| compound | symmetry | system | method | result |
|---|---|---|---|---|
| Si | Fd-3m | ordered alloy with Al on 1 of 16 Si sites, neutral Si15Al cell of symmetry F-43m, in tension along [111], other stresses relaxed | DFT-r2SCAN | deformation energy ΔE at 1% strain in tension 0.8 meV/atom; deformation energy ΔE at 2.5% strain in tension 5.2 meV/atom; deformation energy ΔE at 5% strain in tension 21.6 meV/atom; deformation energy ΔE at 7.5% strain in tension 49.6 meV/atom; deformation energy ΔE at 10% strain in tension 88.4 meV/atom; deformation energy ΔE at 12.5% strain in tension 136.7 meV/atom |
| InP | F-43m | in shear on (111) along [1-10], other stresses relaxed | DFT-r2SCAN | strain energy at 21% shear strain 87.4 meV/atom; strain energy at 24.5% shear strain 115.5 meV/atom; strain energy at 28% shear strain 145.8 meV/atom; strain energy at 31.5% shear strain 177.7 meV/atom; strain energy at 35% shear strain 210.0 meV/atom; strain energy at 38.5% shear strain 240.9 meV/atom |
| aluminum nitride | P6₃mc, no. 186 | ordered alloy with Sc substituting for 1 of 8 Al atoms, hexagonal wurtzite, P3m1-symmetric Al₇ScN₈ cell with no net charge, stretched along [0001], free of lateral and shear stress | DFT-r2SCAN | deformation energy ΔE at 1% strain in tension 0.9 meV/atom; deformation energy ΔE at 2.5% strain in tension 5.8 meV/atom; deformation energy ΔE at 5% strain in tension 23.9 meV/atom; deformation energy ΔE at 7.5% strain in tension 54.2 meV/atom; deformation energy ΔE at 10% strain in tension 95.9 meV/atom; deformation energy ΔE at 12.5% strain in tension 147.3 meV/atom |
| molybdenum | Im-3m, no. 229 | pure shear stress on the (001) plane in the [100] direction | DFT-r2SCAN | strain energy at 1.4% shear strain 0.9 meV/atom; strain energy at 3.5% shear strain 6.1 meV/atom; strain energy at 7% shear strain 25.2 meV/atom; strain energy at 10.5% shear strain 56.9 meV/atom; strain energy at 14% shear strain 101.4 meV/atom; strain energy at 17.5% shear strain 158.4 meV/atom |